tetragonal LaInBi2 in P4/mmm
functional: r2SCAN+rVV10
La 5d electron count per atom (filled states): 2.2
La 4f electron count per atom (filled states): 0.2
centre of gravity of the occupied La 4f states with respect to the Fermi energy: -1.16 eV
In 5s electron count per atom (filled states): 1.4
centre of gravity of the occupied In 5s states with respect to the Fermi energy: -5.02 eV
In 5p electron count per atom (filled states): 1.7

monoclinic KTlPbS2 in C2/m
functional: r2SCAN+rVV10
cell volume per atom: 31 A^3/atom

triclinic Cs2Ru(NO)(C2O4)Cl3 in P-1
functional: r2SCAN
conduction-band effective mass at 7° from the a axis: 4.8 mₑ
effective electron mass at 7° to the b* axis: 16 mₑ

rhombohedral Li4Fe3GaO8 in R-3m
functional: HSE06
calculated band-gap energy: 3.0 eV